Calculated properties

DFT-PBEsol gives Ag2Pt7(0001) (#162) (13.8 Å film) a vacuum work function of 5.8 eV.
DFT-PBEsol gives AgInTi(11-20) (#194) (7.0 Å film) a vacuum work function of 4.6 eV.
r2SCAN+SOC predicts that Al3PtRu2(101) (#123) (11.4 Å film) has a vacuum work function of 3.9 eV.
DFT-r2SCAN predicts that Co2InY(001) (#51) (14.1 Å film) (remark: doubtful) has a vacuum work function of 4.0 eV.
DFT-r2SCAN predicts that C2CaRhRu(100) (#119) (3.7 Å film) (remark: doubtful) has a vacuum work function of 4.7 eV.
HISS gives Ag2Pt(100) (#10) (13.8 Å film) (remark: doubtful) a vacuum work function of 4.7 eV.
rVV10 predicts that an isolated sheet of Hf2S3Se3Ta (#146) (1 layer) (remark: doubtful) has a vacuum work function of 5.1 eV.
DFT-HSE06 gives Bi2Sc6Zn(10-10) (#189) (13.5 Å film) a vacuum work function of 3.3 eV.
DFT-HSE06 gives BaLaP2Pd2(11-20) (#164) (8.4 Å film) a vacuum work function of 3.6 eV.
WC predicts that full-Heusler MgPd2Sb(110) (9.1 Å film) has a vacuum work function of 4.4 eV.
DFT-r2SCAN gives the (0001) facet of gold (Au) (#166) (4.8 Å film) (remark: doubtful) a vacuum work function of 5.6 eV. As measured, Au (phase not stated) has a work function of 5.2 eV (high vacuum, free of Hg or oil contamination).
HSE12s predicts that CSc6Si2(111) (#225) (20.0 Å film) has a vacuum work function of 3.8 eV.
HSE12 gives Mo4Nb5(10-10) (#164) (7.8 Å film) a vacuum work function of 3.8 eV.
HSE12 gives AuHgS(001) (#12) (12.9 Å film) (remark: doubtful) a vacuum work function of 4.7 eV.
WC gives Co2Cu3Ti3(10-10) (#189) (5.6 Å film) a vacuum work function of 3.6 eV.
DFT-HSE06 gives Cu4Pt(110) (#139) (7.7 Å film) a vacuum work function of 4.7 eV.
DFT-PBEsol gives C2HfTa(110) (#129) (9.0 Å film) a vacuum work function of 3.7 eV.
DFT-r2SCAN predicts that the (010) surface of RuCoNi (Pmm2) (8.9 Å film) (remark: doubtful) has a vacuum work function of 4.7 eV.
optB88-vdW predicts that Au2MnSn6(001) (#71) (14.3 Å film) has a vacuum work function of 4.4 eV.
DFT-r2SCAN gives AlFe2Pt3(010) (#65) (5.8 Å film) a vacuum work function of 4.9 eV.
DFT-HSE06 gives a (001) thin film of Al5Se8 (about 10 Å thick, with Te for the outermost Se) (remark: doubtful) a vacuum work function of 5.7 eV.
rev-vdW-DF2 predicts that Ag2Ba2Ca3(110) (#12) (8.4 Å film) has a vacuum work function of 2.7 eV.
DFT-r2SCAN gives CGeSi2(010) (#12) (3.5 Å film) a vacuum work function of 4.8 eV.
r2SCAN+rVV10 gives CrW(001) (#129) (6.0 Å film) a vacuum work function of 4.5 eV.